C15 Laves phase BaPd2 (331) [Fd-3m] / r2SCAN+rVV10 / surface formation energy: 1.1 J/m^2
AlAs7 [P213], (221) surface / r2SCAN+rVV10 (remark: perhaps lowered by a distortion) / surface formation energy: 0.3 J/m^2